Simulation summary

Crystal & System & Functional & Remark & Core-level Zr 3d5/2 binding energy (from the vacuum level of the adsorbate-free surface, calibrated to one measured line) [eV] \\
\hline
monoclinic ZrO$_2$($\bar{1}$11) hydroxylated to 4.5 bridged OH groups/nm² & surface Zr atom (bonded to 6 O, and to I of the adsorbate; 1.5 Å below the adsorbate-free surface's top heavy atom; one of 2 alike) beside intact adsorbed HfI4, surface coverage 0.75 nm⁻² & PBEsol ΔSCF on r2SCAN+rVV10 geometries & its lab check passed, but had no case like this; its calibration, in a metal, may not carry over; a bond of the surface opens; less sure for a transition metal in a compound & 185.85 \\